* Ga3PtSc4 [Im-3m]: DFT (r2SCAN) net magnetization 0.00 μ_B/atom
* KDyS2 [R-3m]: DFT (r2SCAN) κL along the highest-κ direction at room temperature (r2SCAN, BTE) 5.66 W/(m K)
* Pb3B2O6 [P-1]: hybrid DFT (HSE06) calculated direct gap Eg^dir 3.21 eV, calculated energy gap including spin-orbit interaction 3.05 eV
* In2Sc2S [R-3m]: DFT (r2SCAN) ΔHf -1.03 eV/atom
* Zn2SiTe4 [I-4]: vdW-DF3-opt2 ΔHf -0.23 eV/atom
* InZn2AgTe4 [I-42m]: phonons at Γ and the response to a field (r2SCAN+rVV10) static dielectric constant εs (AMSET input) 11.2, effective polar optical phonon energy ħω_po 22 meV
* In2Se2S [I41md]: Boltzmann equation in r2SCAN Wigner coherence term as a fraction of the total lattice thermal conductivity at room temperature (r2SCAN, Boltzmann transport) 8.92 %, ratio of the largest to the smallest principal lattice thermal conductivity at room temperature calculated with r2SCAN 1.22, minimum over directions of the r2SCAN lattice thermal conductivity (LTC) at room temperature 1.08 W/(m K), mean relative phonon linewidth at room temperature (r2SCAN) 5.4 %, direction-averaged lattice contribution to the thermal conductivity at room temperature from Boltzmann transport theory at the r2SCAN level 1.24 W/(m K)
* HfNb3C4 [Pm-3m]: DFT (r2SCAN) RMS Fermi velocity vF,rms 7.85 10⁵ m/s, plasma frequency along the a axis 6.62 eV, plasma frequency along the b axis 6.62 eV, c-axis plasma frequency 6.62 eV
* In2MgN2 [R-3m]: hybrid DFT (HSE06) calculated electronic band gap 1.11 eV
* TaPt3 [Pmmn]: DFT (r2SCAN) ΔHf -0.76 eV/atom
* CdSbS2Br [C2/m]: HSE06, with r2SCAN's spin-orbit correction calculated photodiode Eg 2.28 eV
* ordered Mg0.5Cd0.5S [P-4m2], (100) slab: DFT (r2SCAN) specific surface energy 0.57 J/m^2
* ordered MoTe0.5Se1.5 [Pbcm], (010) slab: r2SCAN+rVV10 E_vac − E_VBM 5.23 eV
* Be2ZnTe3 [Imm2], temperature: 600, bands: hse06, carriers: holes, doping: 19: perturbation theory (r2SCAN) high-frequency dielectric constant used as input to AMSET 7.2
* CdCN2 [R-3m]: DFT (r2SCAN) calculated density 4.79 g cm⁻³, energy relative to the most stable decomposition products -13 meV atom⁻¹, cohesive energy 4.59 eV/atom
* MnMg3Te4 [I-42m]: DFT (r2SCAN) ΔHf -0.94 eV/atom